{"formula": "ScBiO3", "sg": "R3c", "xc": "PW91", "remark": "doubtful", "mh* (harmonic average over directions) [m_e]": 2.207}
{"formula": "BaS2", "sg": "I4/mmm", "xc": "GGA-PBE", "mh* (harmonic average over directions) [m_e]": 1.017}
{"formula": "KBBF (KBe2BO3F2)", "sg": "R32", "case": "-2.25% biaxial strain in the (0001) plane, other dimensions held", "xc": "r²SCAN", "remark": "doubtful", "mh* (harmonic average over directions) [m_e]": 1.955}
{"formula": "Zn3SeTe2", "sg": "Imm2", "xc": "GGA-PBEsol", "mh* (harmonic average over directions) [m_e]": 0.192, "isotropic shear modulus μ (Hill approximation) [GPa]": 25.36, "Young's modulus (Voigt–Reuss–Hill average) [GPa]": 65.91, "Poisson's ratio (Voigt–Reuss–Hill average)": 0.299, "polycrystalline longitudinal sound velocity [km/s]": 3.962}
{"formula": "GeC", "sg": "P3m1", "case": "-4.5% biaxial strain in the (0001) plane, other dimensions held", "xc": "PBEsol+D3(BJ)", "mh* (harmonic average over directions) [m_e]": 0.489, "strain-induced change in total energy [meV per atom]": 87.86, "average in-plane stress (tensile positive) [GPa]": -28.91}
{"formula": "Bi2Sb2Se3Te3", "sg": "R3m", "case": "-2% biaxial strain in the (0001) plane", "xc": "PBE+D3(BJ)", "remark": "doubtful: the gap is so narrow that the bands may be inverted", "mh* (harmonic average over directions) [m_e]": 0.241}
{"formula": "YGa3Al2N6", "sg": "P3m1", "xc": "GGA-PBEsol", "remark": "doubtful", "mh* (harmonic average over directions) [m_e]": 0.858}
{"formula": "AlB3N4", "sg": "Imm2", "case": "at 4.5 GPa", "xc": "PBE+D4", "remark": "doubtful", "mh* (harmonic average over directions) [m_e]": 1.138}